Computed values

| Formula | Space group | Functional | Remark | CBM effective mass [m_e] |
|---|---|---|---|---|
| rhombohedral Ir₃CoSb₄TeSe₃ | No. 146 | MS2 | - | 0.46 |
| rhombohedral CdB₂GeO₆ | No. 148 | PBEsol | - | 0.48 |
| Mg2Hg2Se3Te | R3m | r2SCAN | - | 0.06 |
| Lu2Y2GaN5 | R-3m | optB88-vdW | doubtful: the cell isn't fully relaxed | 0.27 |